Simulation summary

| compound | space group | system | method | remark | result |
|---|---|---|---|---|---|
| ZnSnSbAs | I212121, No. 24 | superlattice with 1/1 periodicity | DFT (PBEsol) | - | volume 28.0 Å³ per atom |
| LiAgTa2O6 | R-3 | 2 + 2 superlattice | DFT (PBEsol) | - | volume 11.4 Å³ per atom |
| SnGe3Se4 | Pm | - | DFT (PBEsol) | - | mean distance from Se to its 6 nearest neighbours 2.862 Å |
| ZrBr2Cl2 | P2, No. 3 | superlattice with 2/2 periodicity | PBE+D3(BJ) | - | density 3.530 g/cm³; mean distance to the nearest neighbour 2.466 Å; lattice constant a 6.566 Å; lattice constant b 7.663 Å; lattice constant c 12.29 Å; β of the conventional cell 101.4 ° |
| BaSrZrSnO6 | Pmm2, No. 25 | superlattice with 2/2 periodicity | DFT (PBE) | - | energy of formation -2.75 eV per atom |
| Ge2SbScSe5 | - | atomically thin sheet, bilayer, 180° twist, Se above subsurface Se | rev-vdW-DF2 | doubtful | binding energy of the two layers 0.292 J/m² |
| MnBi2Te4 | - | sheet, two layers, parallel, Te over a deeper Te | vdW-DF-cx | - | ionization potential 4.52 eV |
| Na2BiSbS3Te | Cm | 1 + 1 superlattice | DFT-LDA | doubtful | highest zone-centre vibration of the computed cell 236.4 cm⁻¹ |